## methylated amorphous SiO2 with 2.8 Si-CH3/nm² and 1.4 OH/nm² (model of SiOCH), reaction [C5H8O2]H* + RuO4 → [C5H8O2]ORuO2(OH)* at a full inhibitor layer of pivalic acid (bound by tBuCOOH + OH* → C5H9O2* + H2O; 0.7 per nm²), 1.45 nm² cell, gas at 10 Pa
transition-state theory on HSE06-D3(BJ)//r²SCAN+rVV10 results
remark: not checked against measurements; one patch of a glass that a learned potential made; the slab may have a lower form; with estimated vibrations
Arrhenius activation energy of the reaction from the adsorbed state (250 °C): 1.08 eV
log10 of the rate constant of the reaction from the adsorbed state in s⁻¹ (250 °C): 1.2
log10 of the reverse rate constant in s⁻¹ (250 °C): -10.9
log10 of the reaction probability per collision (250 °C): -8.7

## clean amorphous InGaZnO4 surface, C atom (bonded to 3 H and N; one of 2 alike) of intact adsorbed HNMe2, coverage 0.86 per nm²
r²SCAN on r²SCAN+rVV10 geometries results
remark: one small patch, and a learned potential made the glass
Bader charge of C (ground state): 0.26 e
Bader charge of C (with the core hole, counting its charge): -0.81 e
adsorbate's gain of Bader electrons with the core hole (which overstates the charge transfer): 0.12
range of the initial-state C 1s shifts over the like atoms (highest less lowest): 0.33 eV

## W (110), bare, inhibitor layer of butanethiol (bound by BuSH → C4H9* + S* + ½ H2), 1.48 nm² cell
r²SCAN+rVV10 results
remark: this method missed its lab check on layers' densities and losses; the first product reacted further; this form may be reached only by further steps
saturation coverage (until sites run out or further molecules gain over 1.5 eV less than the first): 2.7 molecules per nm²

## aqueous equilibrium N2H6²⁺ ⇌ N2H5⁺ + H⁺, ligand, in any protonation state: hydrazine
PBE0-D3(BJ)/SMD//B3LYP-D4 with 12 explicit outer waters results
remark: the method's mean absolute error on like measurements is 1.6 log units
pKa at 25 °C: -1.3

## hydroxylated monoclinic HfO2(-111), with 2.3 terminal OH and 2.3 bridging OH per nm², reaction O-H* + Si(nPr)(OMe)3 → O-Si(nPr)(OMe)2* + MeOH (first ligand exchange), 1.31 nm² cell
transition-state theory on r²SCAN+rVV10 results
remark: this method missed its lab check on barriers; a lower path may exist
log10 of the rate constant of crossing the barrier in s⁻¹ (from the adsorbed state, 100 °C): 5.2
log10 of the rate constant of crossing the barrier in s⁻¹ (from the adsorbed state, 200 °C): 6.9
log10 of the rate constant of crossing the barrier in s⁻¹ (from the adsorbed state, 300 °C): 8.0
log10 of the rate constant of crossing the barrier in s⁻¹ (from the adsorbed state, 400 °C): 8.8

## In2O3 in the amorphous state, O atom (bonded to 4 In; 3.74 Å from the defect) at interstitial H (charge -1; as a hydroxyl; nearest metals In at 2.3 Å, In at 2.6 Å, In at 2.7 Å, In at 2.8 Å and In at 3.0 Å)
HSE06 on r²SCAN geometries results
remark: such values missed their lab check; a learned potential made the glass; it may ionize in a larger cell; metals trap two of the electrons, and in HSE06 such forms are almost never as stable as charge +1; includes a lasting rearrangement of the glass
quadrupole coupling C_Q of ¹⁷O: 2.26 MHz

## single V atom on free-standing monolayer 1H-WSe2 with a single W vacancy, where it lands from below
r²SCAN+rVV10 results
remark: this method missed its lab check
height above the sheet's mid-plane: -2.41 Å

## gas-phase ion-pair formation e⁻ + SiMe(OEt) → SiMe⁺ + OEt⁻ + e⁻
ωB97M-V//ωB97X-D3(BJ) results
remark: not checked against measurements
thermochemical threshold energy at 0 K: 9.96 eV

## gas-phase reaction Si(nBu)Cl3 → SiHCl3 + C4H8, C4H8: 1-butene
PBE0-D3(BJ) results
magnitude of the transition state's imaginary frequency: 305 cm-1
C-H distance in the transition state (breaking bond): 2.000 Å
Si-C distance in the transition state (breaking bond): 2.076 Å
Si-H distance in the transition state (forming bond): 1.524 Å

## gaseous GeF⁻, triplet, anion of: fluorogermylidyne radical
ωB97X-D3(BJ) results
Hirshfeld charge on the Ge atom: -0.62 e
Hirshfeld charge on the F atom: -0.38 e
Hirshfeld spin population on the Ge atom: 1.90
Hirshfeld spin population on the F atom: 0.10

## InAs, tantalum-on-indium substitution, charge +2, no free-carrier scattering, 1e20 defects/cm³
r²SCAN + T-matrix and Boltzmann transport results
remark: this method missed its lab check on dopants that give free carriers; the defect's scattering is probably a little low; the change in the bonds probably reaches beyond the atoms calculated; the host's gap nearly or wholly closes in this functional
lattice thermal conductivity at 300 K (free paths limited by boundaries to 20 nm): 2.53 W/(m K)
lattice thermal conductivity at 300 K (free paths limited by boundaries to 100 nm): 4.89 W/(m K)
lattice thermal conductivity at 300 K (free paths limited by boundaries to 1000 nm): 8.94 W/(m K)

## gas-phase dissociative electron attachment e⁻ + InHEt → InH⁻ + C2H5
CCSD(T)//ωB97X-D3(BJ) results
remark: not checked against measurements
thermochemical threshold energy at 0 K: 0.58 eV

## hcp Ru(0001) / 7.2 F atoms per nm² / CsCl-type RuAl(110) junction, listed from the bottom up, matched at 15:8 surface cells, strained by up to 2%, close-packed rows parallel
PBEsol + Landauer transport results
remark: the same calculation in r2SCAN missed its lab check on sharp joins of pure metals; an idealized interface; its magnetic state is unsure; a lower structure may exist
specific resistance: 1.88 fΩ m²
mean electron reflection probability (incident from the lower Ru): 76.3 %
mean electron reflection probability (incident from the upper RuAl): 71.2 %
Landauer conductance per area: 0.3922 ×10¹⁵ S/m²

## thermal atomic layer deposition of Ir on Ir(111) from IrH(PF3)4 and HCHO, with IrH(PF3)4 dosed first, doses: 10 Pa for 2 s then 100 Pa for 10 s, with 5 s purges
a mean-field microkinetic model on rev-vdW-DF2 (worse than guessing on published processes) results
remark: this model missed its lab check; no growth of Ir, with solid C favoured; that may be false, as this functional puts deposition too far uphill
net Ir growth per cycle (100 °C): 0.00 atoms/nm²
net Ir growth per cycle (200 °C): 0.00 atoms/nm²
net Ir growth per cycle (400 °C): 0.00 atoms/nm²

## ZnO, nitrogen-on-oxygen substitution, charge +1, spin 1, about C1 symmetry, nucleus: O with 4 Zn at 1.96 to 1.98 Å, 3.14 Å from the atom with the most spin
r²SCAN on HSE06 geometries results
remark: this charge is never the stable one; in a test radical the isotropic part was over 25% off the all-electron value
isotropic ¹⁷O hyperfine coupling a: -3.26 MHz
axial ¹⁷O hyperfine coupling b (A∥ = a + 2b): -3.37 MHz

## gas-phase reaction CrO2H2 → CrO2H + H
a collision-limit estimate on r²SCAN-D4//PBE0-D3(BJ) results
remark: not checked against measurements
log10 of an upper bound on the high-pressure rate constant in s⁻¹ (200 °C): -8.5
log10 of an upper bound on the high-pressure rate constant in s⁻¹ (300 °C): -4.0
log10 of an upper bound on the high-pressure rate constant in s⁻¹ (400 °C): -0.9